Simulation summary

Compound, Space group, Method, Remark, Alloy formation enthalpy from the C2 parent compounds In₃GaTe₂Se₂ and Al₃GaTe₂Se₂ [meV/atom]
Al₂InGaTe₂Se₂, "C2, no. 5", r²SCAN, doubtful: it includes the strain energy of another functional's geometry, -77.61